Simulation summary

Formula & Space group & Case & Method & Result \\
\hline
ZnTiF6 & R-3 & - & r2SCAN & Zn-projected mean phonon frequency 185 1/cm; Ti-projected mean phonon frequency 367 1/cm; F-projected mean phonon frequency 297 1/cm \\
Ba4Ti3O10 & Fmm2 & - & r2SCAN & percentage change in lattice constant a for a volume change of 1% 0.38; Δb/b (%) per 1% ΔV/V 0.17; percentage change in lattice constant c for a volume change of 1% 0.45 \\
ordered In0.75Ga0.25Sb & P-43m & XPS Sb 3d5/2 signal & HSE06 & VBM-referenced binding energy (BE) 524.78 eV \\
Zn2MoO4(TeO3) & P21 & conduction electrons & HSE06 + SOC & maximum power factor per unit relaxation time (PF/τ) at 300 K 5.7 ×10¹⁰ W/(m K² s); maximum power factor per unit relaxation time (PF/τ) at 600 K 11 ×10¹⁰ W/(m K² s); maximum power factor per unit relaxation time (PF/τ) at 900 K 12 ×10¹⁰ W/(m K² s) \\